Simulation summary

[HSE06+D3(BJ)] antimony selenoiodide [C2/m]: theoretical band gap = 1.0 eV [expt.: SbSeI (Pnma): band gap 1.7 eV]
[PBE0-1/3] ordered Si0.5Ge0.5 [P63mc], ε_biax = +1% in the (10-10) plane: theoretical band gap = 2.0 eV [expt.: Si0.5Ge0.5 (alloy, amorphous): optical gap 1.43 eV (film, hydrogenated a-Si,Ge:H, about 50 at.% Ge, magnetron sputtered, Tauc plot)]
[HSE06] In4Ga2P3As3 [P3m1], under 4 GPa: theoretical band gap = 1.0 eV
[optPBE-vdW] HfTa2CN2 [I4mm]: theoretical band gap = 0.0 eV
[HSE06] MgCu2GeTe4 [I-42m], ε_biax = +4.5% in the (001) plane: theoretical band gap = 0.8 eV
[HSEsol] Ba2InSi3 [Cm]: theoretical band gap = 0.0 eV
[HSE06] TaWMo2N4 [P-3m1]: theoretical band gap = 0.0 eV
[HSE06] zinc blende strontium oxide: theoretical band gap = 3.9 eV [expt.: SrO (Fm-3m): band gap 5.8 eV]
[GGA-PBEsol] ordered GaP0.2As0.8 [I-4m2]: theoretical band gap = 0.7 eV [expt.: GaP0.2As0.8 (alloy, F-43m): band gap 1.67 eV (polycrystal, 1e+17 carriers per cm³, 300 K, direct, electroreflectance)]
[LDA] HfPt2Se5Te [P3m1], -2.4% (0001) biaxial strain, out-of-plane dimension fixed: theoretical band gap = 0.0 eV
[DD-PBE0] Sr2TeI2 [P-3m1]: theoretical band gap = 4.3 eV
[rev-vdW-DF2] TiWB2 [Amm2]: theoretical band gap = 0.0 eV